DFT results

Task: estimate the r2SCAN result for Sr2Ir4GeSb3 (P-4m2).
Answer: width of hyperbolic range 0.00 eV and mean interband ε2 from 800 to 2500 nm 38

Task: estimate the r2SCAN result for Mg12In3Sn (P4/mmm).
Answer: interband ε2 (0.5 eV) 58, interband ε2 (0.75 eV) 23, interband ε2 (1 eV) 42, interband ε2 (1.25 eV) 53, interband ε2 (1.5 eV) 36 and interband ε2 (2 eV) 21

Task: estimate the r2SCAN result for CsAl(SeO4)2 (P-3).
Answer: electron mass (in the ab plane) 0.59 m_e and electron mass (along c) 0.85 m_e

Q: What does r2SCAN give for Au2CuAl (C2/m)?
A: The quadrupole coupling size (Al) is 1.79 MHz and the highest NQR line (Al) is 0.514 MHz.

Q: What does r2SCAN give for ordered HfAs0.5P0.5 (R3m)?
A: The states at Fermi level with spin-orbit coupling is 0.11 per eV per atom.

Task: estimate the r2SCAN result for Yb2RhRuO6 (C2/m).
Answer: mean Bader basin volume (Yb) 13.0 Å³, mean Bader basin volume (Rh) 11.7 Å³, mean Bader basin volume (Ru) 10.9 Å³ and mean Bader basin volume (O) 11.1 Å³

Q: What does r²SCAN+rVV10 give for BaAu2SiSeS3 (P1)?
A: The mean Bader basin volume (Ba) is 27.9 Å³, the mean Bader basin volume (Au) is 26.0 Å³, the mean Bader basin volume (Si) is 6.5 Å³, the mean Bader basin volume (Se) is 30.0 Å³ and the mean Bader basin volume (S) is 27.2 Å³.

Task: estimate the r2SCAN result for Sr11Ru4O24 (I4_1/a).
Answer: theoretical least direct gap 0.19 eV